DFT results

Crystal & Space group & Theory & Result \\
\hline
Rh₂Sr₅ & C2/c & r²SCAN & ρ_calc 4.47 g cm⁻³; decomposition energy ΔEd (compound minus competing phases) -7 meV/atom; energy of cohesion 3.03 eV/atom; density of states at the Fermi energy 0.52 per eV per atom \\
Sc₄SiSe₃ & I4/mmm & GGA-PBEsol & resistivity of a square wire of width 8 nm at 300 K 31.0 uOhm cm \\